Computed values

mono-H-terminated Si(111), one H per top-layer Si, etch step (*Si)SiCl3 + HF(g) → *SiH + SiCl3F(g) (HF breaking the last Si-Si back bond), 1.15 nm^2 surface supercell by ωB97M-V//r2SCAN+rVV10 (remark: not checked against measurements) -> reactant adsorption energy before reaction (negative means binding) -0.19 eV, energy of reaction between the separated reactants and the separated products -0.96 eV, reaction energy from the separated reactants to the adsorbed products, before desorption -1.14 eV, energy change on desorption of the gaseous product 0.18 eV